Simulation summary

With r2SCAN-D4//ωB97X-D3(BJ), we obtain for the Co(CO)2(N2)⁻ + NO channel of dissociative attachment to Co(CO)2(NO)(N2) in the gas phase (remark: not checked against measurements; the double hybrid and the other functionals disagree) a thermochemical threshold energy at 0 K of 0.42 eV.
Calculations on Mg on Zn's site at the intrinsic stacking fault on (111) in ZnSe (F-43m) (charge 0) with r²SCAN yield a Bader charge of Mg (on the site nearest the fault plane) of 1.65 e, a distance from Mg to its nearest atom (on the site nearest the fault plane) of 2.544 Å, a Bader charge of Mg (far from the fault) of 1.64 e, a distance from Mg to its nearest atom (far from the fault) of 2.54 Å and a relaxation volume (far from the fault) of 6.8 Å³.
With GGA-PBEsol, we obtain for the band of the O-H stretch of OH bonded to Ge (2 modes per cell) at the reacting site after the step O-H* + MoO2Cl2 → O-MoO2Cl* + HCl on 2×1-reconstructed (100) face of germanium with each row consisting of identically oriented OH–Ge–Ge–H dimers (cell area 1.3 nm²) (remark: the product may have lower forms) a harmonic wavenumber (intensity-weighted mean) of 3656 cm-1.
Calculations on a Ga atom (bonded to 5 O; 3.16 Å from the defect) at an O vacancy holding one H (charge -1; as H on metal; the missing O was bonded to 3 Ga; nearest metals Ga at 1.6 Å, Ga at 1.6 Å, Ga at 2.1 Å, Ga at 3.3 Å and Ga at 3.4 Å) in amorphous Ga2O3 with r²SCAN (remark: such values missed their lab check; a learned potential made the glass; metals trap two of the electrons, and in HSE06 such forms are almost never as stable as charge +1) yield a quadrupole coupling C_Q of ⁷¹Ga of 20.0 MHz and a field-gradient asymmetry η of 0.85.
With ωB97M-V//ωB97X-D3(BJ), we obtain for the gas-phase dissociative ionization e⁻ + SiMe2(iBu) → SiMe(iBu)⁺ + CH3 + 2 e⁻ (remark: not checked against measurements) a thermochemical threshold energy at 0 K of 9.99 eV.
With DD-PBE0 on r2SCAN geometries, we obtain for a single Al impurity atom in glassy SiOₓ with x = 1.75 (E_F halfway between the valence and conduction band edges) (remark: not checked against measurements; the glass is a bond-switching model) a most stable charge state of 1 e.
Calculations on interstitial hydrogen near the interface of SiO2 with Si0.75Ge0.25(110) pseudomorphically strained to Si (0.1 Å into the Si0.75Ge0.25 from interface 2, bonded to 1 O at charge +1, bonded to 1 Si at charge -1) with HSE (remark: one site in one model; a metastable level; this method missed its lab check; includes rebonding) yield a mass-weighted displacement ΔQ between the charge states (0/-1) of 10.2 amu^½ Å.
Calculations on the aqueous MoO2(OH)-OMoO2OH + HF reaction (Mo–O cleavage, MoO3 cluster model) (explicit solvation by 3 further H2O, 1 mol dm⁻³ etchant, mechanism in which the metal first coordinates the new ligand) with DLPNO-CCSD(T)/CBS//B3LYP-D4 plus ωB97M-V/SMD solvation (remark: this method missed its lab check; the metal has fewer neighbors than in many solids, so may react far more easily than its film; the metal may hold too few waters; ωB97M-V's barriers on metals are below measured ones; forms with a further bridge, which can be much lower, were left out) yield a Gibbs energy barrier at 25 °C (largest rise from the reactants or any minimum reached first) of 87.6 kJ/mol and a log10 of the Eyring rate per bond in s⁻¹ (25 °C, 1 mol/L of etchant) of -2.6.
With RPBE//rev-vdW-DF2, we obtain for the elementary step CCHC(C)O* + O* → CCC(C)O* + OH* on Mo(321) (remark: not checked against measurements) a reaction energy (each species adsorbed separately) of 0.70 eV.
With harmonic transition-state theory on RPBE//rev-vdW-DF2, we obtain for *CH3NC(CH3)NC → *CH2NC(CH3)NC + *H over Ru(10-15) a log10 of the forward rate constant in s⁻¹ (200 °C) of 6.3, a log10 of the forward rate constant in s⁻¹ (300 °C) of 7.3, a log10 of the forward rate constant in s⁻¹ (400 °C) of 8.1 and a log10 of the backward rate constant in s⁻¹ (300 °C, per site at unit coverages) of 5.2.
Calculations on adsorbed HCN on Co(0001) with rev-vdW-DF2 (remark: this method missed its lab check on binding energies) yield a harmonic free energy of adsorption at 10 Pa (200 °C) of -0.68 eV, a harmonic free energy of adsorption at 10 Pa (300 °C) of -0.43 eV and a harmonic free energy of adsorption at 10 Pa (400 °C) of -0.18 eV.
With scalar-relativistic Hartree-Fock, we obtain for a free pair of neutral vanadium and platinum atoms (lowest-lying state found, measured from the free-atom dissociation limit) (remark: not checked against measurements) an interaction energy (0.7 Å apart) of 712.4 eV, an interaction energy (0.8 Å apart) of 408.4 eV and an interaction energy (0.9 Å apart) of 242.2 eV.
With HSE06 on r2SCAN+rVV10 geometries, we obtain for a free-standing Hf0.5Zr0.5O2 slab (parent phase: tetragonal P42/nmc, orientation: (112), cation layers: 8) (indexed on a 3.6 × 3.6 × 5.2 Å cell, Hf and Zr in alternate planes, in-plane lattice relaxed, with areas as cut, bare) (remark: not checked against measurements; the film left that phase as it relaxed, and what it became depends on the search) an excess energy per surface area (mean of both faces, relative to the crystal) of 1.376 J/m², an energy relative to the bulk monoclinic (P21/c) phase of 518.6 meV per cation and a magnitude of the difference between its faces' vacuum levels of 0.01 eV.
With RPBE on r2SCAN+rVV10 geometries, we obtain for a shorted ZrO2-based FeCAP (Pca21 phase, (111) orientation) with Mo(111) electrodes (6 cation layers thick, bcc Mo strained to match the film, single domain with abrupt interfaces, polarization relative to cubic fluorite) (remark: the same calculation in HSE06 missed its lab check; the electrode is strained by up to 6.8%) an electron barrier (interface that the polarization points away from) of 0.65 eV, an electron barrier (interface that the polarization points toward) of 0.95 eV, a hole barrier (interface that the polarization points away from) of 3.29 eV and a hole barrier (interface that the polarization points toward) of 2.99 eV.
Calculations on wurtzite ZnO doped with Sc (4.17% of cation sites), charge-compensated by cation vacancies (2.08% of cation sites) (fully relaxed, single Zn45Sc2O48 SQS) with HSE06 on r2SCAN+rVV10 geometries (remark: this method missed its lab check) yield a calculated band gap (counting any defect levels) of 2.50 eV.
With HSE, we obtain for the Vac_N-O_N complex in beta-Si3N4 (P63/m, hexagonal) (charge +1, spin 1/2, on the N site with 3 Si at a mean 1.73 Å and the N site with 3 Si at a mean 1.74 Å, about Cs symmetry, nucleus: N with 3 Si at 1.75 to 1.77 Å, 3.89 Å from the atom with the most spin) (remark: this charge is never the stable one) a net p spin on the atom (in its PAW sphere) of 0.002 electrons.
With optB88-vdW on rev-vdW-DF2 geometries, we obtain for an ordered monolayer of the phosphonic acid C6H7O3P (R-PO(OH)2 → RPO3H* + ½ H2, R = phenyl) on adsorbate-free Cu(111) surface (remark: not checked against measurements; a small difference, which magnifies errors) a reaction energy per added molecule (on going from 3.64 to 4.55 per nm², negative if favourable) of -2.1 eV and a reaction energy per added molecule (on going from 4.55 to 5.21 per nm², negative if favourable) of 1.7 eV.
Calculations on the reaction O-H* + MoO2Br2 → O-MoOBr2(OH)* on amorphous SiO2 surface with an OH density of 4.1 nm⁻² (1.45 nm² supercell) with r2SCAN+rVV10 (remark: one patch of a glass that a learned potential made; the slab has a lower form) yield a Bader charge of the reacting Mo atom at the transition state of 2.51 e.
Calculations on one Pd atom on free-standing graphene with a divacancy whose 4 rim atoms each carry one H (where it lands) with r2SCAN+rVV10 yield a Bader charge of Pd of 0.16 e, a Hirshfeld moment of Pd of 0.00 μB, a net spin moment of 0 μB and a shortest Pd-C distance of 2.11 Å.
Calculations on an O atom (bonded to 4 In at 2.15 to 2.33 Å) in amorphous indium-zinc oxide (5:1 In:Zn) (melt-quench model no. 1, without defects) with HSE06 on r2SCAN geometries (remark: such values missed their lab check; a learned potential made the glass) yield a quadrupole coupling C_Q of ¹⁷O of -2.70 MHz.
Calculations on cleavage fracture on (001) planes in HfSi2 (Cmcm, orthorhombic) (C49 structure, axes c < a < b, cut between atomic planes 1.82 Å apart, with Hf and Si outermost on both sides) with r²SCAN yield a traction (at a rigid opening of 0.15 Å) of 15.9 GPa, a traction (at a rigid opening of 0.3 Å) of 25.9 GPa, a traction (at a rigid opening of 0.45 Å) of 30.8 GPa, a traction (at a rigid opening of 0.52 Å) of 31.4 GPa, a traction (at a rigid opening of 0.6 Å) of 30.7 GPa and a traction (at a rigid opening of 0.8 Å) of 24.9 GPa.
With PBE0-D3(BJ)//ωB97X-D3(BJ), we obtain for the gas-phase dissociation Ta(NEt2)2 → Ta(NEt2) + NEt2 (remark: not checked against measurements) a bond dissociation energy at 0 K of 3.91 eV.
Calculations on an Er_Al center in AlN (neutral defects, 1 × 10²⁰ cm⁻³, 300 K, RTA) with r2SCAN + T-matrix and Boltzmann transport (remark: this method missed its lab check) yield a phonon frequency (below which 50% of the heat is carried) of 7.1 THz and a phonon mean free path (below which 50% of the heat is carried) of 47 nm.
With GGA-PBEsol, we obtain for HfMo2 (Fd-3m) (remark: not checked against measurements) a ballistic conductance per area (across the (001) plane) of 0.646 ×10¹⁵ S/m², a ballistic conductance per area (across the (110) plane) of 0.653 ×10¹⁵ S/m², a ballistic conductance per area (across the (111) plane) of 0.635 ×10¹⁵ S/m² and a ballistic conductance per area (mean over all planes) of 0.650 ×10¹⁵ S/m².